Crystal; Symmetry; Functional; Result
(311) MoLi₂O₄ surface; No. 227; r2SCAN+U+rVV10; E_surf 0.8 J m-2
spodumene (AlLiSi₂O₆); -; DFT-HSE06; theoretical minimum direct band gap 7.64 eV
Mg2Mn3O8; R-3m; DFT-r2SCAN; ΔHf -2.3 eV/atom
brownmillerite AlMnCa₂O₅; -; r2SCAN+U; ΔHf -3.0 eV/atom